{"formula": "scandium hafnium nitride ScHf3N2", "sg": "P-3m1", "case": "neutral H_{i}, 36-atom cell, chemical potentials of the pure elements", "xc": "DFT-LDA", "remark": "doubtful: it includes the strain energy of another functional's geometry", "defect formation energy [eV]": -1.47}
{"formula": "Ba2CaPd3O6", "sg": "Fmmm", "case": "Sb substituting for Pd (site 2 of 2), 1 in 6", "xc": "PBEsol+DMFT", "max. long-lived d moment (PM state) [μB]": 0.795, "maximum equal-time d-shell moment [μB]": 0.963}
{"formula": "Ni6GeTe2", "sg": "I4mm", "xc": "DFT (PBEsol)", "electronic DOS in a window of about ±0.2 eV centered on the Fermi energy [states/eV per atom]": 0.607, "Voigt–Reuss–Hill shear modulus [GPa]": 53.59, "Hill Young's modulus EH [GPa]": 142.0, "elastic tensor component C11 [GPa]": 202.9, "elastic tensor component C12 [GPa]": 82.52, "elastic tensor component C13 [GPa]": 114.9}
{"formula": "Sr-Ni compound Sr2Ni3", "sg": "Cmce", "case": "(110) surface plane, 4.5-Å-thick slab", "xc": "DFT-LDA", "γ_surf [J/m²]": 1.10}
{"formula": "Ta-Mo-Zn compound Ta2MoZn2", "sg": "P4/mbm", "xc": "r2SCAN meta-GGA", "electronic DOS in a window of about ±0.4 eV centered on the Fermi energy [states/eV per atom]": 0.577}
{"formula": "Co3NiAs3S5", "sg": "R3", "case": "Zn_{Co}, 1 out of 6", "xc": "DFT (PBEsol)", "electronic DOS in a window of about ±0.4 eV centered on the Fermi energy [states/eV per atom]": 0.446}
{"formula": "ordered PtTe0.5Se0.5", "sg": "P-6m2", "xc": "PET-MAD-S 1.6 (machine-learned potential)", "cell volume per atom [Å³ per atom]": 20.4}
{"formula": "strontium rhodium arsenide SrRhAs", "sg": "P213", "case": "(001) surface plane, 6.5-Å-thick slab", "xc": "optB88-vdW", "electronic DOS in a window of about ±0.2 eV centered on the Fermi energy [states/eV per atom]": 0.611}
{"formula": "CaMgSbI", "sg": "R-3m", "case": "sheet, 1 layer", "xc": "r²SCAN+D3(BJ)-ATM+SOC", "orientationally averaged effective hole mass (harmonic average) [m_0]": 0.281}
{"formula": "sodium lithium telluride NaLiTe", "sg": "P4/nmm", "case": "(100) surface plane, 6.7-Å-thick slab", "xc": "HSE06 hybrid DFT", "electron affinity [eV]": 2.69}
{"formula": "Nb3Mo3CN5", "sg": "P3m1", "case": "B_{C}, 1 out of 4", "xc": "HSE06 hybrid DFT", "substitution energy E_sub [eV]": 0.02}
{"formula": "magnesium manganese oxide MgMn2O8", "sg": "P-3m1", "case": "free-standing 2D crystal, 1-layer-thick film", "xc": "mTASK", "ionization potential [eV]": 8.86}